Calculations on an O atom (bonded to 2 Ga and 1 Zn; 3.62 Å from the defect) at interstitial H (charge +1; as a hydroxyl; nearest metals Zn at 2.3 Å, Ga at 2.4 Å, Zn at 2.6 Å, Zn at 2.8 Å and Ga at 3.1 Å) in amorphous Ga-Zn oxide (Ga:Zn = 2:1) with DFT (r2SCAN) (remark: not checked against measurements; a learned potential made the glass; without the cell's charged background, about 0.2 eV higher per unit of positive charge; with the core hole its sign may differ) yield an initial-state ΔBE(O 1s) vs. the O mean in the defect-free film of -0.01 eV and an initial-state ΔBE(O 1s) vs. the same atom without the defect of 0.09 eV. Calculations on an O atom (bonded to 1 In and 2 Ga; 3.10 Å from the defect) at interstitial H (charge -1; as a hydroxyl; nearest metals Ga at 2.3 Å, Ga at 2.4 Å, In at 2.6 Å, Ga at 2.8 Å and Ga at 3.0 Å) in amorphous In-Ga-O with In:Ga = 1:5 with DFT (r2SCAN) (remark: not checked against measurements; a learned potential made the glass; metals trap two of the electrons, and in HSE06 such forms are almost never as stable as charge +1; without the cell's charged background, about 0.2 eV higher per unit of positive charge; with the core hole its sign may differ) yield an initial-state ΔBE(O 1s) vs. the O mean in the defect-free film of 0.22 eV and an initial-state ΔBE(O 1s) vs. the same atom without the defect of 0.12 eV.